ωB97M-V without VV10//ωB97X-D3(BJ) run on gaseous Si(OH)(OMe)3, name: hydroxytrimethoxysilane finished: dipole moment = 0.33 D
ωB97M-V//ωB97X-D3(BJ) run on gaseous Ni(OMe)⁺, cation of: methoxonickel finished: ground-state spin multiplicity = 3
DD-RSH-CAM run on ZB InP, B_{In} finished: only stable charge = 0.00 e
transition-state theory with Eckart tunneling on PW6B95-D3(BJ)//ωB97X-D3(BJ) run on gas-phase reaction MoO2Br2 + cyclo[OSiH2OSiH2OSiH2] → MoO2(OSiH2OSiH2OSiH2Br)Br, second reactant: a molecular model of a siloxane ring of three Si; surface modeled: silica (remark: not checked against measurements) finished: log10 of the rate constant in cm³ molecule⁻¹ s⁻¹ (100 °C, high-pressure limit) = -27.4, log10 of the rate constant in cm³ molecule⁻¹ s⁻¹ (200 °C, high-pressure limit) = -24.8, log10 of the rate constant in cm³ molecule⁻¹ s⁻¹ (300 °C, high-pressure limit) = -23.1, log10 of the rate constant in cm³ molecule⁻¹ s⁻¹ (400 °C, high-pressure limit) = -21.8
BEEF-vdW on rev-vdW-DF2 geometries run on clean Cu(111), ordered monolayer of the sulfonic acid C10H5F17O3S (R-SO3H → RSO3* + ½ H2, R = 1H,1H,2H,2H-perfluorodecyl), 2.6 molecules per nm², 1 per cell (remark: not checked against measurements) finished: reaction energy per molecule (from the uncoated surface and the gas, negative if favourable) = -1.47 eV, work function of the uncoated surface = 4.99 eV
RPBE-D3//r²SCAN+rVV10 run on atomic N adsorbed on hydroxylated rutile SnO2(110), with 4.7 terminal OH and 4.7 bridging OH per nm², coverage 0.78 per nm², reacted: NO (with O from the surface, on Sn) (remark: not checked against measurements; depends on the slab's thickness; other products may be lower) finished: reactive adsorption energy from the gas (negative if exothermic) = -1.94 eV
PBEsol run on WSi2 (space group I4/mmm), randomly distributed B_Si substitutional defects, 12.2 per 100 lattice sites, or 18% of the Si sites finished: shortest distance from B to the nearest B = 2.04 Å, shortest distance from B to the nearest W = 2.31 Å, shortest distance from B to the nearest Si = 2.40 Å, shortest distance from W to the nearest W = 2.90 Å, shortest distance from W to the nearest Si = 2.44 Å, shortest distance from Si to the nearest Si = 2.48 Å
scalar-relativistic r²SCAN run on an isolated pair of neutral Mg and Pb atoms, lowest electronic state found, spin-unrestricted finished: net number of unpaired spins (1.4 Å apart) = 2, net number of unpaired spins (1.5 Å apart) = 2, net number of unpaired spins (1.6 Å apart) = 2, net number of unpaired spins (1.8 Å apart) = 2, net number of unpaired spins (2 Å apart) = 2, net number of unpaired spins (2.2 Å apart) = 2
ωB97M-V//ωB97X-D3(BJ) run on MoOF4 + HCl → Mo(OH)ClF4 (addition, gas phase) (remark: not checked against measurements) finished: activation enthalpy at 298 K (from separated reactants, singlet path) = 114.6 kJ/mol
HSE06 run on N on O's site in a stack of amorphous Al2O3 between Mo(110) electrodes with 6.2 more O per nm², 5.2 Å from the electrode's outer plane at interface 1, in the amorphous Al2O3, at a site bonded to 3 Al, 8.9×10¹³ per cm² (remark: one site in one model) finished: charge state at the electrode's Fermi level = -1 e, number of Bader electrons that the electrode gains from the defect = -0.46, length of the N atom's shortest bond, to Al = 1.85 Å, Bader charge of the N atom = -2.40 e
r²SCAN+rVV10 run on layered hexagonal AlN (layers constrained to be planar) doped with 18.8% Zn on the cation sublattice and charge-compensated by 6.25% vacancies on the N sublattice, stress-free, one quasi-random Al39Zn9N45 cell finished: effective coordination number of Al = 4.4, mean bond length of Al = 1.934 Å, effective coordination number of Zn = 4.0, mean bond length of Zn = 2.029 Å, effective coordination number of N = 4.5, mean bond length of N = 1.946 Å
TASK on r²SCAN geometries run on ZnO (P63mc) with Br on 2.78% of the O sites (1.2×10²¹ cm⁻³), periodic array of neutral dopants, at the undoped r2SCAN lattice, no spin-orbit coupling (remark: not checked against measurements) finished: number of free electrons per dopant = 1
rev-vdW-DF2 run on clean Ru(0001), band of the antisymmetric deformation of CH3 bonded to C (2 modes per cell) at the reacting site before the step Et* + H* → C2H6 (earlier: C2H6 dissociates at a bond to H), 1.0 nm² cell (remark: such values missed their lab check in r2SCAN+rVV10) finished: harmonic wavenumber (intensity-weighted mean) = 1425 cm-1
RPBE ΔSCF on r²SCAN+rVV10 geometries run on clean Ta(110), C atom (in C2H5S; bonded to 3 H and C) of reacted EtSH (split into C2H5S (on Ta) and H (on Ta)), coverage 0.81 per nm² (remark: not checked against measurements; other products may be lower) finished: core-level C 1s binding-energy shift (relative to C bonded to 3 H and C in gaseous EtSH, after adding the adsorbate-free surface's work function) = -1.01 eV
r²SCAN with semicore states run on amorphous In-Ga-O with In:Ga = 1:5, O atom (bonded to 3 Ga at 1.81 to 1.93 Å) (the lower in coupling of 2 such), defect-free, quenched sample 2 (remark: such values missed their lab check; a learned potential made the glass) finished: quadrupole coupling C_Q of ¹⁷O = 3.93 MHz
LDA run on AbA CaC AbA BcB stacking configuration of 4-layer MoS2, sites lettered from the bottom, anions in capitals (remark: not checked against measurements) finished: valence band maximum relative to the vacuum above = -5.532 eV, conduction band minimum relative to the vacuum above = -4.685 eV
ωB97M-V/SMD//B3LYP-D4 run on aqueous cleavage of the Si-O bond of Si(OSi(OH)3)(OH)2-OSi(OH)3 (a cluster model of SiO2) by HF2⁻, 3 further explicit waters, etchant at 1 mol/L, associative path (remark: this method missed its lab check; in ωB97M-V/SMD it lies below a neighboring minimum, so is no barrier from that side) finished: Gibbs energy of the second transition state relative to the separated reactants (H transfer, 25 °C) = 17.0 kJ/mol
HSE06 ΔSCF on r²SCAN+rVV10 geometries run on unpassivated germanium (100) in the p(2×2) tilted-dimer structure, Si atom (in H8NSi3; bonded to 2 H and N, and to Ge of the surface) of reacted trisilylamine (split into H8NSi3 (on Ge) and H (on Ge)), coverage 0.78 per nm² (remark: its lab check passed, but had no case like this; other products may be lower) finished: core-level Si 2p3/2 binding energy (from the vacuum level of the adsorbate-free surface, calibrated to one measured line) = 105.62 eV
r²SCAN+rVV10 run on wurtzite-structure AlN containing 8.33 at.% calcium and 8.33 at.% silicon relative to total cations, (0001) film at -3% biaxial strain, one quasi-random Al40Ca4Si4N48 cell finished: effective coordination number of N = 3.7, mean bond length of N = 1.857 Å
PBEsol on HSE06 geometries run on wurtzite AlN (space group P63mc), Mg_{Al}, charge 0, spin 1/2, about C3v symmetry, nucleus: N with 3 Al at 1.84 to 1.88 Å and 1 Mg at 1.99 Å, 3.33 Å from the atom with the most spin, mean of 3 alike finished: isotropic ¹⁴N hyperfine coupling a = 0.81 MHz, axial ¹⁴N hyperfine coupling b (A∥ = a + 2b) = 2.39 MHz, net spin on the atom (in its Voronoi cell) = 0.048 electrons
r²SCAN+rVV10 run on HfO2 in the P21/c phase with Si/(total cations) = 12.5% and the dopants filling adjacent cation sheets one at a time perpendicular to the polar cell's a axis, stress-free, Hf28Si4O64 cell (remark: not checked against measurements) finished: Hill bulk modulus = 211 GPa, Hill shear modulus = 92 GPa
B2GP-PLYP-D3(BJ)//ωB97X-D3(BJ) run on gaseous WOCl4(NCMe), name: (acetonitrile)tetrachlorooxotungsten (remark: not checked against measurements) finished: vertical ionization energy = 10.32 eV, adiabatic ionization energy = 9.48 eV, vertical electron affinity = 2.62 eV, adiabatic electron affinity (the anion is in loosely held pieces) = 3.18 eV, anion vertical detachment energy (the anion is in loosely held pieces) = 4.06 eV
r2SCAN run on amorphous Ga-Zn-O with Ga:Zn = 2:1, Ga atom (neighbours O at 1.82, 1.86 and 1.94 Å; nearest metal Zn at 2.96 Å; 1.9 Å from the defect) with the most spin in its sphere at an O vacancy (charge +1; the missing O was bonded to 2 Ga and 1 Zn; nearest metals Ga at 1.9 Å, Zn at 2.0 Å, Ga at 2.2 Å, Ga at 3.2 Å and Ga at 3.5 Å) (remark: a learned potential made the glass; this form is never the stable one in HSE06) finished: net s spin on the atom (in its PAW sphere) = 0.141 electrons, net p spin on the atom (in its PAW sphere) = 0.124 electrons, net d spin on the atom (in its PAW sphere) = 0.005 electrons
r²SCAN+rVV10 run on short-circuited Rh/KNbO3/Rh heterostructure (tetragonal P4mm film, all layers (001)-oriented), 17 cation planes thick, ending in KO, fcc Rh strained to fit the film, abrupt single-domain model, planes counted from the interface that the polarization points away from (remark: not checked against measurements) finished: mean cation Bader charge in cation plane 13 = 0.83 e, mean cation Bader charge in cation plane 14 = 2.86 e, mean cation Bader charge in cation plane 15 = 0.83 e, mean cation Bader charge in cation plane 16 = 2.81 e, mean cation Bader charge in cation plane 17 = 0.78 e
rev-vdW-DF2//r²SCAN+rVV10 run on SiH4/diamond(111) with 1 ML of H atop the surface C atoms, coverage 1.14 per nm², intact (remark: not checked against measurements) finished: adsorption energy (negative if bound) = -0.16 eV
HSE06 ΔSCF on r²SCAN geometries run on non-crystalline InGaZnO4 formed by cooling at 270 kelvin per picosecond, In atom (with a share of the trapped electrons; neighbours O at 2.11, 2.15, 2.17 and 2.18 Å; nearest metal Ga at 3.03 Å; 1.98 Å from the defect) at an O vacancy (charge 0; the missing O was bonded to 2 In and 1 Ga; nearest metals Ga at 1.7 Å, In at 2.0 Å, In at 2.5 Å, Zn at 2.9 Å and In at 3.0 Å) (remark: not checked against measurements; a learned potential made the glass) finished: core-level In 3d binding-energy shift (relative to its element's mean in the defect-free film) = -0.35 eV
harmonic transition-state theory on optB88-vdW//rev-vdW-DF2 run on CH3C(CH)NC(CH3)N* dissociation into CH3C(CH)N* and CH3CN* on the Al/Ni-terminated NiAl(110) surface (remark: the same calculation in rev-vdW-DF2 missed its lab check on barriers) finished: log10 of the forward rate constant in s⁻¹ (200 °C) = -0.1, log10 of the forward rate constant in s⁻¹ (300 °C) = 2.2, log10 of the forward rate constant in s⁻¹ (400 °C) = 3.9, log10 of the backward rate constant in s⁻¹ (300 °C, per site at unit coverages) = 3.9
RPBE//r²SCAN+rVV10 run on hydroxylated monoclinic-phase ZrO2 (-111), bridging OH site density 4.5 per nm², reaction O-HfCl3* + H2O → O-HfCl2(OH)* + HCl (co-reactant's ligand exchange; following O-H* + HfCl4 → O-HfCl3* + HCl; the grafted Hf is bonded to two O and one OH of the surface), 1.33 nm² cell (remark: not checked against measurements) finished: adsorption energy before reaction (negative if bound) = -0.71 eV, reaction energy (from the separated reactants to the separated products) = 0.41 eV, reaction energy (from the separated reactants to the separated products, at the best site found) = -0.01 eV
CCSD(T)//ωB97X-D3(BJ) run on gaseous SiH2Cl2, name: dichlorosilane (DCS) (remark: not checked against measurements) finished: anion vertical detachment energy = 2.49 eV
r²SCAN on r²SCAN+rVV10 geometries run on bare monoclinic HfO2(-111), intact adsorbed BCl3, coverage 0.76 per nm² finished: shift of the vacuum level by the adsorbate (relative to the adsorbate-free surface) = 0.62 eV
transition-state theory on rev-vdW-DF2//r²SCAN+rVV10 run on amorphous SiO2 with 4.1 OH/nm², reaction O-H* + MoCl5 → O-MoCl4* + HCl at a full inhibitor layer of (3-aminopropyl)triethoxysilane (bound by APTES + H* → SiC7H18NO2* + C2H6O; 1.4 per nm²), 1.45 nm² cell, gas at 10 Pa (remark: not checked against measurements; an unconfirmed saddle; one patch of a glass that a learned potential made; the slab has a lower form; with estimated vibrations) finished: log10 of the rate constant of the reaction from the adsorbed state in s⁻¹ (400 °C) = 5.0
r²SCAN+rVV10//rev-vdW-DF2 run on TiH(NH)F(ads) → Ti(NH)F(ads) + H(ads) on TiN(100) with mixed N/Ti termination (remark: this method puts whole depositions too far uphill) finished: reaction energy (each species adsorbed separately) = 0.96 eV